{"formula": "Sc2AsTe", "sg": "P63/mmc", "case": "-3% biaxial strain in the (0001) plane, other dimensions held", "xc": "r²SCAN", "frequency of the lowest Γ-point optical mode (negative values denote imaginary frequencies) [cm-1]": 87.80}